We ran r²SCAN + SOC + Boltzmann transport with a constant mean free path on orthorhombic TaRhTe4 (space group Pmn2_1, no. 31) (r2SCAN structure, axes a < b < c) (remark: the same calculation in r2SCAN missed its lab check; without dispersion, so weakly bound layers or chains may lie too far apart; its Fermi surface is small, so slight doping could change this greatly; so anisotropic that a polycrystal's value can lie far from the mean) and found that its apparent carrier density from the size of the mean Hall coefficient at 295 K is 0.0286 ×10²² cm⁻³ and its Hall mobility at 295 K per nm of mean free path is 7.87 cm²/(V s). We ran LAK + Boltzmann transport with a constant mean free path on tetragonal Zr2Sb (space group I4/mmm, no. 139) (r2SCAN structure) (remark: the same calculation in r2SCAN missed its lab check; so anisotropic that a polycrystal's value can lie far from the mean) and found that its apparent carrier density from the size of the mean Hall coefficient at 295 K is 2.11 ×10²² cm⁻³ and its Hall mobility at 295 K per nm of mean free path is 1.70 cm²/(V s). When LaSn (space group Cmcm) (r2SCAN structure, axes c < a < b) is calculated with r²SCAN + SOC + Boltzmann transport with a constant mean free path (remark: the same calculation in r2SCAN missed its lab check; so anisotropic that a polycrystal's value can lie far from the mean), the apparent carrier density from the size of the mean Hall coefficient at 295 K is 2.09 ×10²² cm⁻³ and the Hall mobility at 295 K per nm of mean free path is 1.27 cm²/(V s). We ran r²SCAN + SOC + Boltzmann transport with a constant mean free path on C15 LaNi2 (space group Fd-3m, no. 227) (r2SCAN structure) (remark: the same calculation in r2SCAN missed its lab check) and found that its apparent carrier density from the size of the mean Hall coefficient at 295 K is 2.23 ×10²² cm⁻³ and its Hall mobility at 295 K per nm of mean free path is 1.76 cm²/(V s). We ran r²SCAN + Boltzmann transport with a constant mean free path on Hf2PdSb3 (space group P-4m2) (r2SCAN structure) (remark: this method missed its lab check; so anisotropic that a polycrystal's value can lie far from the mean) and found that its apparent carrier density from the size of the mean Hall coefficient at 295 K is 1.20 ×10²² cm⁻³ and its Hall mobility at 295 K per nm of mean free path is 2.67 cm²/(V s). We ran PBEsol + Boltzmann transport with a constant mean free path on rhombohedral Ca3Cu2Al7 (space group R-3m, no. 166) (r2SCAN structure) (remark: the same calculation in r2SCAN missed its lab check) and found that its apparent carrier density from the size of the mean Hall coefficient at 295 K is 4.59 ×10²² cm⁻³ and its Hall mobility at 295 K per nm of mean free path is 0.886 cm²/(V s). When trigonal RhGe4 (space group P3_121, no. 152) (r2SCAN structure) is calculated with r²SCAN + Boltzmann transport with a constant mean free path (remark: this method missed its lab check; so anisotropic that a polycrystal's value can lie far from the mean), the apparent carrier density from the size of the mean Hall coefficient at 295 K is 0.506 ×10²² cm⁻³ and the Hall mobility at 295 K per nm of mean free path is 3.72 cm²/(V s). We ran r²SCAN + SOC + Boltzmann transport with a constant mean free path on orthorhombic Li2La2Ge3 (space group Cmcm, no. 63) (r2SCAN structure, axes a < c < b) (remark: the same calculation in r2SCAN missed its lab check; so anisotropic that a polycrystal's value can lie far from the mean) and found that its apparent carrier density from the size of the mean Hall coefficient at 295 K is 0.683 ×10²² cm⁻³ and its Hall mobility at 295 K per nm of mean free path is 1.14 cm²/(V s). When orthorhombic TiNi2Cu (space group Pmmn, no. 59) (r2SCAN structure, axes a < c < b) is calculated with HSE06 + Boltzmann transport with a constant mean free path (remark: the same calculation in r2SCAN missed its lab check; so anisotropic that a polycrystal's value can lie far from the mean), the apparent carrier density from the size of the mean Hall coefficient at 295 K is 6.95 ×10²² cm⁻³ and the Hall mobility at 295 K per nm of mean free path is 0.753 cm²/(V s). We ran r²SCAN + Boltzmann transport with a constant mean free path on Ni4B3 (space group C2/c) (r2SCAN structure, axes b < a < c) (remark: this method missed its lab check; the bands' parts of the mean Hall coefficient nearly cancel, so unequal scattering could change even its sign) and found that its apparent carrier density from the size of the mean Hall coefficient at 295 K is 5.40 ×10²² cm⁻³ and its Hall mobility at 295 K per nm of mean free path is 0.716 cm²/(V s). When B2 ScAl (space group Pm-3m) (r2SCAN structure) is calculated with r²SCAN + Boltzmann transport with a constant mean free path (remark: this method missed its lab check; the bands' parts of the mean Hall coefficient nearly cancel, so unequal scattering could change even its sign), the apparent carrier density from the size of the mean Hall coefficient at 295 K is 9.06 ×10²² cm⁻³ and the Hall mobility at 295 K per nm of mean free path is 0.350 cm²/(V s). We ran LAK + Boltzmann transport with a constant mean free path on trigonal La2PI2 (space group P-3m1, no. 164) (r2SCAN structure) (remark: the same calculation in r2SCAN missed its lab check; without dispersion, so weakly bound layers or chains may lie too far apart; so anisotropic that a polycrystal's value can lie far from the mean; numerically unsure, as it hardly conducts in one direction) and found that its apparent carrier density from the size of the mean Hall coefficient at 295 K is 0.899 ×10²² cm⁻³.